HSE06 hybrid DFT gives interstitial H near the interface of amorphous ZrO2 on amorphous Al2O3 (4.2 Å into the amorphous ZrO2 from interface 2, bonded to 1 O at charge +1, bonded to 2 Zr at charge -2) (remark: one site in one model; a metastable level; the glass itself may hold the carrier; the H stays a proton, with its electrons on the stack's own atoms; this method missed its lab check) a Fermi level above the amorphous ZrO₂ VBM at which charge states +1 and 0 have equal formation energy of 4.61 eV, a thermodynamic transition level (+1/0), energy below the conduction band minimum of amorphous ZrO₂ of 0.45 eV, a Fermi level above the amorphous Al₂O₃ VBM at which charge states +1 and 0 have equal formation energy of 4.23 eV and a thermodynamic transition level (+1/0), energy below the conduction band minimum of amorphous Al₂O₃ of 1.21 eV.
TASK predicts that near-interfacial V_O in an amorphous ZrO₂/SiO₂ bilayer, both layers amorphous (layer: amorphous ZrO₂, distance from interface 2: 4.7 Å, bonded atoms: 2 Zr) (remark: one site in one model; the glass itself may hold the carrier; includes a wider rearrangement of the stack; not converged with the cell's size; an unsure charge correction; a lower structure may be missing; the same calculation in HSE06 missed its lab check) has a Fermi level above the amorphous ZrO₂ VBM at which charge states +2 and 0 have equal formation energy of 4.15 eV.